DFT results

crystal, symmetry, case, functional, volume [Å³/atom]
CoAl (cobalt aluminide), No. 8, -2% biaxial strain in the (010) plane, DFT (PBEsol), 11.5